Ca replacing Hf in monoclinic hafnium(IV) oxide (charge -2, atom: Hf with 7 O at 2.00 to 2.26 Å, 3.3 Å from the defect) was studied in r²SCAN ΔSCF (remark: such values missed their lab check, which had only other elements; the frozen core may make Hf's shifts 10 to 20% too large), where its ΔBE(Hf 4f) vs. defect-free bulk equals -0.60 eV, its Hf 4f BE shift due to initial-state effects, relative to the perfect lattice equals -0.59 eV and its screening contribution to the Hf 4f binding-energy shift with respect to the pristine crystal equals -0.01 eV. Within PBEsol ΔSCF on HSE06 geometries, a Hf atom (bonded to 6 O at 1.95 to 2.54 Å; 5.3 Å into the amorphous HfO2 from the interface) in a stack of HfO2-on-silicon system with (001) substrate orientation (remark: atoms' shifts narrowly missed their lab check; one small model of the interface; a final state kept from drawing electrons into an empty level; the frozen core made Hf's shifts 21% too large in test molecules) is found to have a hafnium 4f binding energy minus its average over the interior of the amorphous HfO2 layer of 0.28 eV, a Hf 4f BE shift due to initial-state effects, relative to the average BE inside the a-HfO2 layer of 0.29 eV and a core-hole screening contribution to the Hf 4f shift with respect to the average line in the interior of the amorphous HfO2 of -0.01 eV. Within HSE06 ΔSCF on r²SCAN geometries, an oxygen divacancy in ordered Hf0.5Zr0.5O2 [Pc, no. 7] (polar orthorhombic phase, Hf and Zr in alternate (001) planes, charge +2, on the O site with 2 Hf at 2.04 to 2.13 Å and 1 Zr at 2.17 Å and the O site with 2 Hf at 2.12 to 2.24 Å and 2 Zr at 2.15 to 2.26 Å, atom: Hf with 6 O at 2.05 to 2.72 Å, 1.9 Å from the defect) (remark: such values missed their lab check, which had only other elements; the frozen core may make Hf's shifts 10 to 20% too large) is found to have a ΔBE(Hf 4f) vs. defect-free bulk of 0.05 eV. Within r²SCAN ΔSCF on HSE06 geometries, a Hf atom (bonded to 1 H at 2.00 Å and 7 O at 2.06 to 2.31 Å; bonded to the added H; 4.1 Å into the monoclinic HfO2 from the interface) at interstitial H (charge -1; 4.5 Å into the monoclinic HfO2 from the interface) in a stack of m-HfO2(001) on a-SiO2 (remark: atoms' shifts narrowly missed their lab check; one small model of the interface; the frozen core made Hf's shifts 21% too large in test molecules) is found to have a Hf 4f CLS vs. the average BE in the defect-free m-HfO2 interior of -0.53 eV. Within HSE06 ΔSCF, a Hf atom (bonded to 5 O at 2.02 to 2.42 Å and 1 N at 2.16 Å; bonded to the added N; 0.3 Å into the amorphous HfO2 from the interface) at an O vacancy with added NH (charge 0; 1.2 Å into the amorphous InGaZn4O7 from the interface) in a stack of a-HfO2/a-InGaZn4O7 stack (remark: atoms' shifts narrowly missed their lab check; one small model of the interface; the frozen core made Hf's shifts 21% too large in test molecules) is found to have a Hf 4f XPS peak shift toward higher binding energy from the average position inside the amorphous HfO2 before the defect is introduced of -0.05 eV. A Hf atom (bonded to 6 O at 2.01 to 2.36 Å and 1 Ru at 2.86 Å; 2.7 Å into the amorphous HfO2 from the electrode's outer plane) in a stack of a-HfO2 between ruthenium (0001) contacts was studied in PBEsol ΔSCF on r²SCAN geometries (remark: atoms' shifts narrowly missed their lab check; one small model of the interface; the stack has a lower, rebuilt form; the shift's zero is unsure by a few tenths of an eV; the frozen core made Hf's shifts 21% too large in test molecules), where its Hf 4f peak shift toward higher binding energy from the average position in a-HfO2 at 3 to 5.5 Å from the metal surface equals -0.30 eV, its Hf 4f core-level shift in the initial-state approximation with respect to the mean line in the amorphous HfO2 between 3 and 5.5 Å from the metal equals 0.05 eV and its ΔBE(Hf 4f) from final-state screening (vs. a-HfO2 average at 3–5.5 Å from the metal) equals -0.35 eV. Within PBEsol ΔSCF on HSE06 geometries, a Hf atom (bonded to 8 O at 2.07 to 2.51 Å; 1.1 Å into the orthorhombic Hf0.5Zr0.5O2 from the interface) in a stack of orthorhombic Hf0.5Zr0.5O2(100) on amorphous SiO2 (remark: atoms' shifts narrowly missed their lab check; one small model of the interface; the alloy is an ordered stand-in; the frozen core made Hf's shifts 21% too large in test molecules) is found to have a Hf 4f CLS (ref. mean BE inside o-Hf0.5Zr0.5O2) of 0.37 eV, an initial-state part of the Hf 4f shift (relative to the mean line inside the orthorhombic Hf0.5Zr0.5O2) of 0.27 eV and a final-state (screening) part of the Hf 4f shift (relative to the mean line inside the orthorhombic Hf0.5Zr0.5O2) of 0.10 eV. A Hf atom (bonded to 5 O at 2.00 to 2.13 Å and 2 N at 2.19 to 2.62 Å; bonded to the added N; 2.7 Å into the monoclinic HfO2(010) from the electrode's outer plane) at interstitial N (2.1 Å into the monoclinic HfO2(010) from the electrode's outer plane) in a stack of metal-insulator-metal stack of monoclinic (010) HfO2 with (001) TiN electrodes was studied in LAK ΔSCF on r²SCAN geometries (remark: atoms' shifts narrowly missed their lab check; one small model of the interface; the stack has a lower, rebuilt form; includes a wider rearrangement of the stack; atoms move off their sites; without the defect, a final state screened by an electron from the metal, up to 1 eV under the poorly screened one; a final state screened by an electron from the metal, up to 1 eV under the poorly screened one; the frozen core made Hf's shifts 21% too large in test molecules), where its XPS binding-energy shift of Hf 4f from the same atom's defect-free value equals 0.15 eV. A Hf atom (bonded to 5 O at 2.07 to 2.56 Å and 1 N at 2.14 Å; bonded to the added N; 2.7 Å into the orthorhombic Hf0.5Zr0.5O2 from the electrode's outer plane that the polarization points away from) at N on O's site (1.4 Å outside the electrode's outer plane that the polarization points away from) in a stack of TiN(111)–Hf0.5Zr0.5O2–TiN(111) sandwich structure with Hf0.5Zr0.5O2 in the orthorhombic phase was studied in PBEsol ΔSCF on r²SCAN geometries (remark: atoms' shifts narrowly missed their lab check; one small model of the interface; the stack's own moments are left out; without the defect, a final state screened by an electron from the metal, up to 1 eV under the poorly screened one; a final state screened by an electron from the metal, up to 1 eV under the poorly screened one; the frozen core made Hf's shifts 21% too large in test molecules), where its XPS binding-energy shift of Hf 4f from the same atom's defect-free value equals -0.19 eV, its Hf 4f initial-state shift referenced to the same atom without the defect equals -0.26 eV and its core-hole screening contribution to the Hf 4f shift with respect to the same atom in the absence of the defect equals 0.07 eV. Within HSE06 ΔSCF, a Hf atom (bonded to 5 O at 2.03 to 2.31 Å; 2.1 Å from the defect's centre; 2.8 Å into the amorphous HfO2 from the interface) at an O vacancy (charge -1; spin moment 1 μB; 1.7 Å into the amorphous HfO2 from the interface) in a stack of a-HfO2/a-Al2O3 stack (remark: atoms' shifts narrowly missed their lab check; one small model of the interface; the mean of any spin-split line; includes a wider rearrangement of the stack; the frozen core made Hf's shifts 21% too large in test molecules) is found to have a XPS binding-energy shift of Hf 4f from the same atom's defect-free value of -1.64 eV. A Hf atom (bonded to 6 O at 1.98 to 2.38 Å; 3.5 Å from the defect's centre; 3.0 Å into the monoclinic HfO2(010) from the electrode's outer plane) at Cl on O's site (2.1 Å into the monoclinic HfO2(010) from the electrode's outer plane) in a stack of metal-insulator-metal stack (monoclinic HfO2(010), W(110) electrodes, O excess of 5.6 atoms/nm²) was studied in r²SCAN ΔSCF (remark: atoms' shifts narrowly missed their lab check; one small model of the interface; includes a wider rearrangement of the stack; atoms move off their sites; without the defect, a final state screened by an electron from the metal, up to 1 eV under the poorly screened one; a final state screened by an electron from the metal, up to 1 eV under the poorly screened one; the frozen core made Hf's shifts 21% too large in test molecules), where its XPS binding-energy shift of Hf 4f from the same atom's defect-free value equals -0.14 eV. A Hf atom (bonded to 7 O at 2.05 to 2.37 Å; 1.4 Å into the amorphous HfO2 from the interface) in a stack of a-HfO2/a-In3GaZn2O8 stack was studied in HSE06 ΔSCF (remark: atoms' shifts narrowly missed their lab check; one small model of the interface; the frozen core made Hf's shifts 21% too large in test molecules), where its hafnium 4f binding energy minus its average over the interior of the amorphous HfO2 layer equals 0.22 eV. A native O interstitial neighboring Hf replacing Si in quartz (silicon(IV) oxide) [P3221, no. 154] (charge 0, atom: Hf with 5 O at 1.92 to 2.14 Å, part of the defect) was studied in PBEsol ΔSCF on r²SCAN geometries (remark: such values missed their lab check, which had only other elements; the frozen core may make Hf's shifts 10 to 20% too large), where its Hf 4f binding energy minus that of hafnium substituting for silicon in charge state 0 equals 0.11 eV. Within PBEsol ΔSCF on HSE06 geometries, a Hf atom (bonded to 5 O at 1.95 to 2.12 Å; 2.8 Å into the amorphous HfO2 from the interface) in a stack of a-HfO2/a-InGaZnO4 stack (remark: atoms' shifts narrowly missed their lab check; one small model of the interface; the frozen core made Hf's shifts 21% too large in test molecules) is found to have a hafnium 4f binding energy minus its average over the interior of the amorphous HfO2 layer of -0.16 eV, a Hf 4f BE shift due to initial-state effects, relative to the average BE inside the a-HfO2 layer of -0.23 eV and a core-hole screening contribution to the Hf 4f shift with respect to the average line in the interior of the amorphous HfO2 of 0.07 eV. Within r²SCAN ΔSCF on HSE06+D3(BJ) geometries, a Hf atom (bonded to 7 O at 2.01 to 2.28 Å and 1 H at 2.27 Å; bonded to the added H; 5.7 Å into the amorphous HfO2 from the interface) at interstitial H (charge +1; 3.7 Å into the amorphous HfO2 from the interface) in a stack of 1L MoS2 covered by amorphous HfO2 (remark: atoms' shifts narrowly missed their lab check; one small model of the interface; the frozen core made Hf's shifts 21% too large in test molecules) is found to have a Hf 4f XPS peak shift toward higher binding energy from the average position inside the amorphous HfO2 before the defect is introduced of 0.39 eV. Within HSE06 ΔSCF, a Hf atom (bonded to 6 O at 2.01 to 2.20 Å; 5.8 Å into the amorphous HfO2 from the interface) in a stack of overlayer of HfO2 on (001)-oriented InP terminated by indium atoms (remark: atoms' shifts narrowly missed their lab check; one small model of the interface; the frozen core made Hf's shifts 21% too large in test molecules) is found to have a hafnium 4f binding energy minus its average over the interior of the amorphous HfO2 layer of 0.03 eV.